At the DFT (LDA) level, C31H16Br2N9 [P-1] (at 1.5 GPa) (remark: doubtful: the gap is so narrow that the bands may be crossed or inverted) shows a calculated direct band gap of 0.059 eV. At the HSE06+D3 level, trigonal ordered ZrS0.2Se1.8 [P3m1] ((0001)-plane biaxial strain: -2%) shows a calculated direct band gap of 1.591 eV, an energy relative to the unstrained structure of 8.971 meV atom⁻¹ and an average in-plane normal stress (+ tensile, − compressive) of -2.963 GPa. According to DFT (LDA), tetragonal ordered Ba0.375Sr0.625TiO3 [P4/mmm] has a calculated direct band gap of 1.712 eV. At the GW (G0W0@PBEsol) level, Rb2TeBr2Cl2I2 [C2/m] (-4.5% uniaxial strain along [010]) shows a calculated direct band gap of 3.524 eV. At the HSE12s+SOC level, NaLiPb2S3 [Cm] shows a calculated direct band gap of 1.701 eV and a harmonic mean of the directional hole effective masses of 1.436 m0. At the DFT-HSE06 level, monoclinic AsCl4Rb [C2] shows a calculated direct band gap of 4.184 eV. At the DFT-HSE06 level, tetragonal AlBiCu2Se4 [I-42m] shows a calculated direct band gap of 1.502 eV and an optical transition energy (median) of 4.937 eV. At the mTASK level, orthorhombic Au2Se4SiZn [Pmn21] (-2% uniaxial deformation along [001]) shows a calculated direct band gap of 2.056 eV. According to HSE06+D3, C7H7FN2S [P-1] (at 2 GPa) has a calculated direct band gap of 4.358 eV and a harmonic mean of the directional hole effective masses of 2.829 m0. At the DFT-HSE06 level, Na4HgP2 [R-3m] shows a calculated direct band gap of 1.813 eV. At the DFT-HSE06 level, rhombohedral Lu4O14PbSn3 [R-3m] shows a calculated direct band gap of 3.593 eV. At the DFT-PBEsol level, monoclinic ordered Ge0.5Si0.5O2 [C2] shows a calculated direct band gap of 4.349 eV.